## ordered RePtSe2.5Te1.5 (P3m1, trigonal)
rVV10 results
remark: doubtful
largest local magnetic moment (spin contribution): 1.207 Bohr magnetons

## Mn2GeCl6 (C2/m), spins up-down-up-down
rVV10 results
largest local magnetic moment (spin contribution): 4.348 Bohr magnetons
E − E(FM start): -8.296 meV per Mn atom

## Al2Ba2MnO6 (R-3m, rhombohedral)
r2SCAN+rVV10 results
largest local magnetic moment (spin contribution): 4.505 Bohr magnetons

## CaF6Mn (C2/m, monoclinic)
r2SCAN+SOC results
largest local magnetic moment (spin contribution): 2.763 Bohr magnetons
magnitude of the largest atomic orbital magnetic moment: 0.018 Bohr magnetons
relative total energy (R-3 phase taken as zero): 5.51 meV/atom

## LaMn2Sn2N (Cmmm)
DFT-PBEsol results
largest local magnetic moment (spin contribution): 2.621 Bohr magnetons

## I6K2Mn (Fm-3m, cubic)
optB86b-vdW results
largest local magnetic moment (spin contribution): 3.280 Bohr magnetons

## BiFe2NaO6 (R3, rhombohedral), in the ferromagnetic phase
HLE17 results
largest local magnetic moment (spin contribution): 3.673 Bohr magnetons

## cubic perovskite F3NiTl
DFT-r2SCAN results
largest local magnetic moment (spin contribution): 1.732 Bohr magnetons

## BiCrTe2 (R-3m, rhombohedral)
DFT-HSE06 results
largest local magnetic moment (spin contribution): 3.329 Bohr magnetons

## CuGdOSe (P4/nmm, tetragonal)
WC results
largest local magnetic moment (spin contribution): 6.871 Bohr magnetons

## Ni3As2O8 (P-1)
DFT-PBEsol results
largest local magnetic moment (spin contribution): 1.533 Bohr magnetons

## ordered GdTa0.5Nb0.5O4 (P2, monoclinic)
DFT-r2SCAN results
largest local magnetic moment (spin contribution): 6.750 Bohr magnetons
median energy of optical transitions: 8.830 eV